Calculated properties

At the DFT-HSE06 level, orthorhombic Pd4Sn (Cmmm) shows an energy of formation of -0.43 eV per atom. According to DFT-r2SCAN, tetragonal BaCuO2 (P4/mmm) has a volume of 15.1 Å³ per atom.